Calculated properties

| crystal | symmetry | system | method | remark | result |
|---|---|---|---|---|---|
| TiNi2Si2(100) slab | P4/nmm | 3.6 Å thick film | r²SCAN | - | avg. NN distance rNN 2.287 Å; distance between the top and bottom atomic planes of the slab 2.246 Å; shortest interatomic distance 2.201 Å |
| MgY2O4 | Imma | neutral magnesium antisite on the yttrium site (Mg_Y) (6-fold site), periodic cell with 28 atoms | PBEsol | doubtful: the moment doesn't fit the electron count, so bands are partly filled on this k-mesh | net μ_spin per cell 0.863 Bohr magnetons; max. atomic spin moment ms 0.084 Bohr magnetons |
| La3Ru2Zn9 | C2/m | - | r²SCAN | - | mean density of states in a window of roughly ±0.4 eV centred on EF 0.604 states/eV per atom |
| Ti2MoCu(110) slab | P4/mmm | 8.9 Å thick film | r²SCAN+SOC | - | mean density of states in a window of roughly ±0.2 eV centred on EF 0.962 states/eV per atom |
| KAt | Fm-3m | - | TM | - | ΔHf -1.48 eV atom⁻¹ |
| PdGaF6 | P-1 | neutral vacant gallium site (Va_Ga), periodic cell with 32 atoms | r²SCAN | - | mean radial shift ⟨Δr⟩ of the defect's first neighbours (negative if inward) 0.185 Å; max. displacement of host atoms 0.314 Å |
| thortveitite-type In2Si2O7 | - | - | LDA | doubtful: it includes the strain energy of another functional's geometry | ΔHf -2.60 eV atom⁻¹ |
| CsNa2H3(100) slab | Immm | 8.2 Å thick film | r²SCAN | - | CBM depth below vacuum 0.49 eV |